{"formula": "cubic AgSnSb", "sg": "F-43m, #216", "case": "neutral interstitial H, 24-atom cell", "xc": "r2SCAN+D3(BJ)", "calculated energy gap between occupied and unoccupied states [eV]": 0.000}
{"formula": "Sn2Si2Ge3", "sg": "Cm", "case": "In substituting for Sn (site 2 of 4), 1 in 12", "xc": "HSE06", "calculated energy gap between occupied and unoccupied states [eV]": 0.000}
{"formula": "monoclinic W3MoS5Te3", "sg": "Cm, #8", "case": "neutral vacant W site (site 3 of 3), 24-atom cell", "xc": "HSE06+D3(BJ)", "calculated energy gap between occupied and unoccupied states [eV]": 0.275}
{"formula": "monoclinic Sn5Ge8Si", "sg": "Cm, #8", "case": "In-for-Sn substitution (site 2 of 5), 1 in 15", "xc": "r2SCAN+SOC", "calculated energy gap between occupied and unoccupied states [eV]": 0.000}
{"formula": "half-Heusler TiPtGe", "sg": "F-43m, #216", "case": "Zr-for-Pt substitution, 1 in 8", "xc": "MS0", "calculated energy gap between occupied and unoccupied states [eV]": 0.000}
{"formula": "In5Ga2AlN8", "sg": "P3m1", "case": "Cd substituting for In (site 1 of 5), 1 in 20", "xc": "HSE06", "remark": "doubtful: a missing or small moment may come from starting with too little spin, or none", "calculated energy gap between occupied and unoccupied states [eV]": 0.000}
{"formula": "orthorhombic NiV2O6", "sg": "Amm2, #38", "case": "N-for-O substitution (2-fold site), 16.7% N", "xc": "HSE06", "calculated energy gap between occupied and unoccupied states [eV]": 1.409, "net spin magnetic moment per cell [Bohr magnetons]": 3, "highest spin magnetic moment among all atomic sites [Bohr magnetons]": 1.766}
{"formula": "M'-YTaO4", "sg": "P2/c, #13", "case": "Mn-for-Ta substitution, 1 in 4", "xc": "r2SCAN+rVV10", "calculated energy gap between occupied and unoccupied states [eV]": 0.831}
{"formula": "hexagonal Ti4AlN3", "sg": "P63/mmc, #194", "case": "Cu-for-Ti substitution (6-fold site), 12.5% Cu", "xc": "r2SCAN", "calculated energy gap between occupied and unoccupied states [eV]": 0.000}
{"formula": "SrCa2TeO6", "sg": "R-3", "case": "F substituting for O, 1 in 18", "xc": "DD-r2SCANH", "calculated energy gap between occupied and unoccupied states [eV]": 3.237, "net spin magnetic moment per cell [Bohr magnetons]": 1, "highest spin magnetic moment among all atomic sites [Bohr magnetons]": 0.156}
{"formula": "Cs2GeAs2", "sg": "Ibam", "case": "Ba substituting for Cs, 25% Ba", "xc": "rSCAN", "calculated energy gap between occupied and unoccupied states [eV]": 0.000}
{"formula": "monoclinic Cd3Hg2S3Se2", "sg": "C2, #5", "case": "Tl-for-Hg substitution, 1 in 6", "xc": "HSE06", "calculated energy gap between occupied and unoccupied states [eV]": 0.000}
{"formula": "trigonal Mg2VI6", "sg": "P-31m, #162", "case": "neutral interstitial F, 27-atom cell", "xc": "HSE06+D3(BJ)", "calculated energy gap between occupied and unoccupied states [eV]": 0.923, "net spin magnetic moment per cell [Bohr magnetons]": 8, "highest spin magnetic moment among all atomic sites [Bohr magnetons]": 2.449}
{"formula": "tetragonal KSb4F13", "sg": "I-4, #82", "case": "neutral vacant Sb site, 36-atom cell", "xc": "DD-r2SCANH", "calculated energy gap between occupied and unoccupied states [eV]": 4.816, "net spin magnetic moment per cell [Bohr magnetons]": 1, "highest spin magnetic moment among all atomic sites [Bohr magnetons]": 0.184}
{"formula": "PdSe2", "sg": "Pa-3", "xc": "r2SCAN", "calculated energy gap between occupied and unoccupied states [eV]": 0.000}
{"formula": "tetragonal Sc3Ga3Al2N8", "sg": "P-4, #81", "case": "neutral vacant Al site (site 1 of 2), 32-atom cell", "xc": "HSE06", "calculated energy gap between occupied and unoccupied states [eV]": 0.000, "net spin magnetic moment per cell [Bohr magnetons]": 1, "highest spin magnetic moment among all atomic sites [Bohr magnetons]": 0.181}